LaTh3As4 [Cmmm] was studied in r2SCAN+rVV10, where its density of states at the Fermi level with spin-orbit coupling equals 0.52 per eV per atom.